Computed values

[HSE06 ΔSCF on r2SCAN+rVV10 geometries] amorphous InGaZnO4 bearing 6.9 OH groups per square nanometer, surface Ga atom (bonded to 3 O, and to C of the adsorbate; 1.0 Å below the adsorbate-free surface's top heavy atom) beside reacted GaMe3 (split into C2H6Ga (on O) and CH3 (on Ga)), coverage 0.86 per nm² (remark: its lab check passed, but had no case like this; one small patch, and a learned potential made the glass; the surface is metastable, as it has a lower form; its calibration, in a metal, may not carry over; other products may be lower): BE(Ga 2p3/2) relative to E_vac of the surface prior to adsorption (single-line experimental calibration) = 1121.82 eV
[PBEsol ΔSCF on r2SCAN+rVV10 geometries] clean GaN(10-10) slab, surface Ga atom (bonded to 3 N, and to C of the adsorbate; 0.2 Å above the adsorbate-free surface's top heavy atom) beside reacted SiMe3Cl (split into C2H6ClSi (on Ga and N) and CH3 (on Ga)), coverage 1.01 per nm² (remark: its lab check passed, but had no case like this; its calibration, in a metal, may not carry over; other products may be lower): BE(Ga 2p3/2) relative to E_vac of the surface prior to adsorption (single-line experimental calibration) = 1121.86 eV